First-principles data

Crystal; Symmetry; Method; Theoretical least direct gap [eV]
Ca2LaO6Sb; #14; r²SCAN; 4.66
K2MgO6Se2; #166; HSE; 6.10